Task: estimate the DFT (PBE) result for LaYCu$_2$O$_4$ (space group C2/m, monoclinic).
Answer: a 11.61 Å, length of lattice vector b 3.700 Å, c lattice constant 6.432 Å, mass density 5.119 g/cc, average nearest-neighbor distance ⟨d$_{NN}$⟩ 1.958 Å and lattice angle β of the conventional cell 100.4 deg